1. tetragonal ScTiO (P4/nmm), (110)-oriented surface, 8.9 Å thick: MS0 mean density of states in a window of roughly ±0.2 eV centred on E_F 0.754 states/eV per atom
2. orthorhombic SrCd2 (Imma), (110)-oriented surface, 6.4 Å thick: DFT (r2SCAN) mean density of states in a window of roughly ±0.2 eV centred on E_F 0.649 states/eV per atom
3. tetragonal CaPdAuGa2 (P4/nmm), (100)-oriented surface, 6.3 Å thick: hybrid DFT (HSE06) (remark: doubtful) mean density of states in a window of roughly ±0.2 eV centred on E_F 0.335 states/eV per atom
4. tetragonal LaRhPtAl2 (P4/nmm), (100)-oriented surface, 6.5 Å thick: DFT (r2SCAN) (remark: doubtful) mean density of states in a window of roughly ±0.2 eV centred on E_F 0.721 states/eV per atom
5. monoclinic TaAu5 (C2/m): r2SCAN+SOC mean density of states in a window of roughly ±0.2 eV centred on E_F 0.434 states/eV per atom
6. tetragonal YZrAs (P4/nmm), (100)-oriented surface, 8.1 Å thick: AM05 mean density of states in a window of roughly ±0.2 eV centred on E_F 1.209 states/eV per atom
7. monoclinic Pd3AsSe (C2/m), (001)-oriented surface, 6.4 Å thick: DFT (PBEsol) mean density of states in a window of roughly ±0.2 eV centred on E_F 0.634 states/eV per atom
8. Ti2Ru (I4/mmm), (100) surface, 6.1 Å film: hybrid DFT (HSE06) mean density of states in a window of roughly ±0.2 eV centred on E_F 0.737 states/eV per atom